* CdSe₅ (cadmium selenide) (space group Pmn2₁): PBE+D3(BJ) hole mass (harmonic mean over directions) 0.762 m_e
* Ga3B3N5As (space group Cm), +2.4% uniaxial strain along [100]: PBE (remark: doubtful: the gap is so narrow that the bands may be inverted) hole mass (harmonic mean over directions) 0.385 m_e